Calculations on NiCoB2 (Pm) with SevenNet-l3i5 (machine-learned potential) yield a cell volume per atom of 7.9 A^3/atom.

Calculations on neutral Sc on the Y site (Sc_Y) (site 3 of 4) in ScY4Se7 (Cm) (cell size N_atoms = 36) with DFT-PBEsol yield a D(E) averaged from about 0.4 eV below to about 0.4 eV above EF of 0.258 states/eV per atom.

With DFT-r2SCAN, we obtain for a NiCo4Ru(110) slab (Amm2) (6.4 Å thin film) a calculated band gap of 0.00 eV.

Calculations on the (100) surface of Fe5Co3 (I4/mmm) (9.9 Å film) with PET-OMat-S (machine-learned potential) yield a γ_surf of 2.41 J/m^2.

With optPBE-vdW, we obtain for a ZnPd4Sc5(110) slab (P4/mmm) (4.6 Å thin film) a D(E) averaged from about 0.2 eV below to about 0.2 eV above EF of 0.948 states/eV per atom.

With DFT-PBEsol, we obtain for the (001) surface of NdP5 (P21/m) (10.4 Å film) (remark: doubtful: the result may owe much to the strain of another method's geometry) a work function Φ of 4.42 eV.

Calculations on a B-for-Sn substitution (B_Sn) in stannite SnHgCu2Se4 (I-42m) (substitution level 1/4) with DFT (LDA) yield a calculated energy gap between occupied and unoccupied states of 0.000 eV.

With DFT-PBEsol, we obtain for a WTiN(110) slab (I41md) (4.5 Å thin film) a γ_surf of 3.16 J/m^2.